Compound & Symmetry & Method & Calculated energy gap [eV] \\
\hline
tetragonal Li$_2$LuYFe$_2$H$_{12}$ & P-4m2 & hybrid DFT (HSE06) & 3.99 \\
CsCuS2 & Cmcm & hybrid DFT (HSE06) & 1.60 \\
La2TiTaO3N3 & Pc & TASK & 2.10 \\
Ga2Ge2SeS & P3m1 & hybrid DFT (HSE06) & 0.87 \\